Computed values

initially bare a-InGaZnO4 with 7.7 HBr adsorbed per nm², removal of one surface atom as ZnBr2(g), 1.16 nm² cell
functional: rev-vdW-DF2//r²SCAN+rVV10
remark: not checked against measurements; a rebuilt layer, which a real surface needn't reach; an upper bound; one patch of a glass that a learned potential made
lowest removal energy found among the sites, with any ligands supplied by the surface: 1.63 eV

H-terminated Si(100)-(2×1), one H per surface dimer atom, reaction Si-H* + Hf(MeCp)2Me2 → Si-Me* + HfH(MeCp)2Me (Hf(MeCp)2Me2 = dimethylbis(methylcyclopentadienyl)hafnium), 1.18 nm² cell
functional: optB88-vdW//r²SCAN+rVV10
remark: r2SCAN+rVV10 missed its lab check on barriers
apparent barrier (transition state vs. separated reactants): 0.37 eV

Cu2O(100) with 5.6 bridging OH/nm² (model of native copper oxide), butanal adsorbed, 1.43 nm² cell
functional: transition-state theory on HSE06-D3(BJ)//r²SCAN+rVV10
remark: not checked against measurements
Arrhenius parameter E_a of molecular desorption at 250 °C: 0.64 eV
base-10 logarithm of the rate constant for desorption of the intact molecule in s⁻¹ at 150 °C: 9.1
base-10 logarithm of the rate constant for desorption of the intact molecule in s⁻¹ at 250 °C: 10.6
base-10 logarithm of the rate constant for desorption of the intact molecule in s⁻¹ at 350 °C: 11.6
base-10 logarithm of the rate constant for desorption of the intact molecule in s⁻¹ at 450 °C: 12.3

indium zinc oxide (amorphous, 1 In per 3 Zn), O atom (neighbours Zn at 1.95 Å (which has 3 O), Zn at 1.98 Å (4 O), Zn at 2.10 Å (3 O), In at 2.22 Å (6 O), Zn at 2.41 Å (4 O); 2.23 Å from the defect) at an O vacancy holding one H (charge -1; as H on metal; the missing O was bonded to 4 Zn; nearest metals Zn at 1.3 Å, Zn at 1.7 Å, Zn at 1.7 Å, Zn at 2.8 Å and In at 3.3 Å)
functional: r²SCAN ΔSCF
remark: not checked against measurements; a learned potential made the glass; it may ionize in a larger cell; metals trap two of the electrons, and in HSE06 such forms are almost never as stable as charge +1; includes a lasting rearrangement of the glass; without the cell's charged background, about 0.2 eV higher per unit of positive charge
XPS chemical shift ΔE_b of the O 1s level relative to its mean in the defect-free film: -0.54 eV

aqueous cleavage of the Ge-O bond of Ge(OH)3-OSi(OH)3 (a cluster model of SiGe's oxide) by H2O2 (keeping its O-O bond), 3 further explicit waters, etchant at 1 mol/L, associative path
functional: LC-ωPBE-D3(BJ)/SMD//B3LYP-D4
remark: this method missed its lab check
relative Gibbs energy of the pre-reactive complex (25 °C, separated reactants as zero): 15.4 kJ mol⁻¹
free energy of TS1 (Ge–O formation with H transfer) relative to the isolated reactants at 25 °C: 54.2 kJ mol⁻¹
Gibbs free energy of the first intermediate (adduct) relative to the separated reactants at 25 °C: 53.2 kJ mol⁻¹
relative free energy of the second transition structure (H transfer) at 25 °C, with the sum of the isolated reactants set to zero: 53.4 kJ mol⁻¹
second-intermediate free energy referenced to the free reactants (adduct, 25 °C): 51.0 kJ mol⁻¹
G(TS3, Ge-O breaking) − ΣG(isolated reactants) at 25 °C: 59.4 kJ mol⁻¹

interface model of monoclinic HfO2(001) on a-SiO2, O atom (bonded to 1 Si at 1.67 Å and 2 Hf at 2.10 to 2.11 Å; 2.3 Å from the defect's centre; 0.3 Å into the monoclinic HfO2 from the interface) at an O vacancy (charge +1; spin moment 1 μB; 2.6 Å into the monoclinic HfO2 from the interface) in a stack
functional: r²SCAN ΔSCF on HSE06 geometries
remark: atoms' shifts narrowly missed their lab check; one small model of the interface; the mean of any spin-split line
ΔBE (O 1s, same atom, with defect minus without): 0.67 eV

Cu(100) with adsorbed O2 and no other surface species or termination layer, coverage 0.99 per nm², intact
functional: RPBE
remark: the same calculation in r2SCAN+rVV10 missed its lab check
E_slab+ads − E_slab − E_ads,free: -1.16 eV

ruthenium monosilicide (space group Pm-3m), freestanding 0.73 nm thick membrane with (100) surface orientation, made, 5 atomic layers, both faces Si-terminated
functional: RPBE on rescaled r²SCAN geometries
maximum atomic magnetic moment: 0.13 μB
minimum local magnetic moment (negative if antiparallel to the largest): 0.00 μB
summed site magnetic moments Σm_i per 5-atom cell: 0.44 μB

dissociative electron attachment to gas-phase C3F6 yielding F⁻ and CF3CCF2, parent molecule: hexafluoropropene
functional: r²SCAN-D4//ωB97X-D3(BJ)
remark: not checked against measurements
thermochemical onset at 0 K: 1.67 eV

acid attack by aqueous H3O⁺ on the silicon nitride model cluster Si(NH2)2F-NH2 with hydrolysis of its Si–N bond, 3 further explicit waters, etchant at 1 mol/L, associative path
functional: PBE0-D3(BJ)/SMD//B3LYP-D4
remark: this method missed its lab check; ωB97M-V's Si-N barriers are far below those from measured etch rates
Δ‡G at 25 °C (greatest increase from the reactants or any preceding local minimum, counting those off the path): 45.8 kJ mol⁻¹
base-10 logarithm of the per-bond Eyring rate in s⁻¹ at 25 °C and an etchant concentration of 1 mol L⁻¹: 4.8

Sm-doped monoclinic HfO2 (P21/c) with Sm on 18.8% of cation sites and charge-compensating vacancies on 4.69% of O sites, stress-free, one quasi-random Hf26Sm6O61 cell
functional: r²SCAN+rVV10
average Bader charge per Sm atom: 2.19 e
average Bader charge per Hf atom: 2.71 e
average Bader charge per O atom: -1.37 e

wurtzite-structure GaN with 12.5% cation-site occupancy by titanium and 4.17% charge-compensating metal-site vacancies, stress-free, one quasi-random Ga40Ti6N48 cell, single domain
functional: PBEsol
remark: not checked against measurements
piezoelectric tensor component e33: 0.94 C/m²
piezoelectric tensor component e31: -0.33 C/m²
piezoelectric tensor component e15: -0.23 C/m²
piezoelectric stress constant e31,f of a clamped thin film: -0.63 C/m²

H-containing amorphous SiOCN (11 at.% H, simulated as Si40O40N18C10H14), one CO2 molecule, at one cell's lowest site, centred 2.85 Å from the nearest atom of the undisturbed glass, closest contact O to H 2.18 Å, at rest
functional: r²SCAN+rVV10
remark: the glass is a bond-switching model; for the intact gas, which may also react with the glass
7th highest harmonic eigenfrequency of the guest with the glass immobilised: 90 cm^-1
8th highest harmonic eigenfrequency of the guest with the glass immobilised: 80 cm^-1
9th highest harmonic eigenfrequency of the guest with the glass immobilised: 50 cm^-1

indium zinc oxide (amorphous, 1 In per 5 Zn), O atom (bonded to 1 In and 3 Zn; 3.06 Å from the defect) at interstitial H (charge -1; as a hydroxyl; nearest metals Zn at 2.4 Å, Zn at 2.4 Å, Zn at 2.6 Å, Zn at 2.8 Å and Zn at 2.9 Å)
functional: r²SCAN
remark: such values missed their lab check; a learned potential made the glass; it may ionize in a larger cell; metals trap two of the electrons, and in HSE06 such forms are almost never as stable as charge +1; includes a lasting rearrangement of the glass
C_Q(¹⁷O): 1.51 MHz
EFG tensor asymmetry: 0.48

β-silicon nitride, Sb dopant on a N site, on the N site with 3 Si neighbours at a mean 1.74 Å, net spin 0 μB at charge +2 and 1 μB at charge +1, in a metastable form at charge +2
functional: HSE06
remark: it has rearranged away from the named sites; one charge is never the lowest (negative U); such energies were too low in their lab check
vertical emission energy for radiative electron capture at charge state +2: 2.60 eV
E_abs for electron photoemission to the conduction band from q = +1 (vertical): 5.07 eV
vertical emission energy for radiative capture of a hole by the defect in charge state +1: 0.70 eV
vertical photoionisation energy for hole release from charge state +2: 3.16 eV

the gas-phase dissociative electron attachment e⁻ + Hdmae → dmae⁻ + H, parent molecule: 2-dimethylaminoethanol, dmae: 2-dimethylaminoethoxyl radical
functional: ωB97M-V//ωB97X-D3(BJ)
remark: not checked against measurements
thermochemical onset at 0 K: 2.67 eV